Calculated properties

wurtzite gallium mononitride, substitutional Mn impurity at the Ga site adjacent to a substitutional Zn impurity at the Ga site, charge +1, spin 1, about Cs symmetry, nucleus: Ga with 4 N at 1.93 to 2.03 Å, 3.2 Å from the atom with the most spin
functional: DD-PBE0 on HSE06 geometries
quadrupole coupling eQVzz/h of ⁶⁹Ga: 26.0 MHz
net spin on the atom (in its Voronoi cell): 0.007 electrons